Simulation summary

compound, theory, result
hexagonal Co(0001) on hexagonal CdS(0001)A, r2SCAN+rVV10, shortest interfacial contact distance 2.12 angstrom; interface dipole potential -0.0451 eV
"tetragonal BaTiO₃(100) on tetragonal ZnSiAs₂(100), fit 3", r2SCAN+rVV10, shortest interfacial contact distance 1.87 angstrom
rock-salt NdTe(100) on chalcopyrite CuInTe₂(001), r2SCAN+rVV10, shortest interfacial contact distance 3.07 angstrom; interface dipole potential -2.19 eV
Fm-3m Co2MnSi(110) on Cmc21 Bi2SiO5(110), r2SCAN+rVV10, shortest interfacial contact distance 1.91 angstrom; interface dipole potential 1.34 eV
P63/mmc Zr(10-11) on Pnma SrIn2O4(100), r2SCAN+rVV10, shortest interfacial contact distance 2.04 angstrom; interface dipole potential 0.331 eV
fcc Au(111) on orthorhombic As₂O₅(101), r2SCAN+rVV10, shortest interfacial contact distance 2.18 angstrom; interface dipole potential -1.08 eV
P63/mmc Ti3AlC2(0001) on Pm-3m PbTiO3(100), r2SCAN+rVV10, shortest interfacial contact distance 2.03 angstrom; interface dipole potential 1.00 eV
Im-3m Na(111) on I41/amd BaCu2O2(100), r2SCAN+rVV10, shortest interfacial contact distance 2.20 angstrom; interface dipole potential 0.371 eV